DFT results

pair of neutral Cr and Pb atoms in vacuum, lowest electronic state found, relative to the separate atoms by scalar-relativistic PBE0 (remark: not checked against measurements) => interaction energy (0.7 Å apart) 783.9 eV, interaction energy (0.8 Å apart) 466.7 eV, interaction energy (0.9 Å apart) 292.3 eV